Task: estimate the DFT (r2SCAN) result for orthorhombic Mn5Co6Ga intermetallic [#65].
Answer: bulk modulus B_0 202 GPa

Q: What does DFT (r2SCAN) give for cubic Zr2TcRu intermetallic [#225]?
A: The bulk modulus B_0 is 190 GPa.

Q: What does r²SCAN+U give for spinel FeV2O4?
A: The bulk modulus B_0 is 183 GPa.

Task: estimate the DFT (r2SCAN) result for defect chalcopyrite HgAl2S4.
Answer: bulk modulus B_0 44 GPa

Task: estimate the r²SCAN+rVV10 result for monoclinic As2 Cd3 O8 [#14].
Answer: bulk modulus B_0 58 GPa

Task: estimate the DFT (r2SCAN) result for sulvanite-type Cu3VTe4.
Answer: bulk modulus B_0 34 GPa

Q: What does DFT (r2SCAN) give for tetragonal TiPd2Al3 intermetallic [#123]?
A: The bulk modulus B_0 is 149 GPa.

Q: What does r²SCAN+rVV10 give for rhombohedral Ce7O12 (cerium oxide) [#148]?
A: The bulk modulus B_0 is 150 GPa.

Task: estimate the DFT (r2SCAN) result for orthorhombic C1 Hf4 N1 [#74].
Answer: bulk modulus B_0 163 GPa

Q: What does r²SCAN+U give for rhombohedral FeAlO3 (iron aluminum oxide) [#148]?
A: The bulk modulus B_0 is 233 GPa.

Task: estimate the r²SCAN+rVV10 result for tetragonal ordered Mg0.5Hg0.25Zn0.25S [#121].
Answer: bulk modulus B_0 65 GPa

Task: estimate the DFT (r2SCAN) result for tetragonal Sc3MgIr2 intermetallic [#123].
Answer: bulk modulus B_0 85 GPa

Q: What does DFT (r2SCAN) give for La2WN3 [Immm]?
A: The bulk modulus B_0 is 157 GPa.

Q: What does DFT (r2SCAN) give for BaPtIn2 [Cmcm]?
A: The bulk modulus B_0 is 51 GPa.

Task: estimate the r²SCAN+rVV10 result for ZnAlPS [Pmm2].
Answer: bulk modulus B_0 83 GPa

Task: estimate the DFT (r2SCAN) result for monoclinic Lu5Re2O12 (lutetium rhenium oxide) [#12].
Answer: bulk modulus B_0 188 GPa

Q: What does DFT (r2SCAN) give for rhombohedral LiLuSe2 (lithium lutetium selenide) [#166]?
A: The bulk modulus B_0 is 46 GPa.

Q: What does r²SCAN+rVV10 give for rhombohedral Ca4Se3 (calcium selenide) [#166]?
A: The bulk modulus B_0 is 42 GPa.

Q: What does r²SCAN+U+rVV10 give for α-CuV2O6 [P-1]?
A: The bulk modulus B_0 is 97 GPa.

Q: What does DFT (r2SCAN) give for trigonal LiSrVF6 (lithium strontium vanadium fluoride) [#163]?
A: The bulk modulus B_0 is 61 GPa.

Q: What does r²SCAN+rVV10 give for kesterite-type Cu2ZnSiS4?
A: The bulk modulus B_0 is 91 GPa.

Task: estimate the r²SCAN+U result for orthorhombic GdY3V4O16 (gadolinium yttrium vanadium oxide) [#21].
Answer: bulk modulus B_0 138 GPa

Q: What does DFT (r2SCAN) give for orthorhombic Hf3NiO (hafnium nickel oxide) [#63]?
A: The bulk modulus B_0 is 178 GPa.

Task: estimate the r²SCAN+rVV10 result for C15 HfW2 [Fd-3m].
Answer: bulk modulus B_0 236 GPa